* Ge4SSeTe2 (space group R3m): rev-vdW-DF2 E_f -0.24 eV per atom
* Cu2ZnBr4 (space group P-42m): GFN1-xTB (tight binding) second-order elastic constant C33 34.00 GPa, second-order elastic constant C44 13.05 GPa, Hill-averaged Poisson ratio 0.328, polycrystalline longitudinal sound velocity 2.799 km s⁻¹, speed of sound (shear waves, polycrystal) 1.416 km s⁻¹, elastic Debye temperature θ_D 157.5 K
* CsAlSi (space group P63/mmc): PBEsol second-order elastic constant C44 12.61 GPa, Hill-averaged Poisson ratio 0.224, polycrystalline longitudinal sound velocity 4.328 km s⁻¹, speed of sound (shear waves, polycrystal) 2.583 km s⁻¹, elastic Debye temperature θ_D 269.1 K
* TiAuB (space group Cmcm), lattice fixed to that of TiCuB: r2SCAN+SOC average DOS within approximately ±0.2 eV of the Fermi level 0.287 states/eV per atom
* AgFe2IO6 (space group R3): r2SCAN+rVV10 (remark: doubtful) directionally averaged hole effective mass (harmonic mean) 2.309 m₀
* Cd2SSe (space group P-4m2), (110) in-plane biaxial strain of +4.5%, no out-of-plane cell relaxation: r2SCAN mean nearest-neighbour distance 2.661 Å, shortest Cd–neighbor distance in the first coordination shell 2.641 Å, first-shell Cd bond distance (max.) 2.722 Å
* CaMg2NBi (space group P4/mmm): r2SCAN+D3(BJ) cell volume per atom 18.9 Å^3/atom
* CsVS2 (space group C2/c), -1% uniaxial strain along [010]: SevenNet-l3i5 (machine-learned potential) strain-induced change in total energy 0.133 meV per atom, σ_uniaxial (tensile > 0) -0.136 GPa